Task: estimate the HSE06 result for V_As in AgAl3As2Se2 (P-4m2, #115) (remark: further charges may be stable).
Answer: transition level above valence band (+1/-1) 1.10 eV, transition level below conduction band (+1/-1) 0.96 eV, transition level above valence band (-1/-3) 2.02 eV and transition level below conduction band (-1/-3) 0.04 eV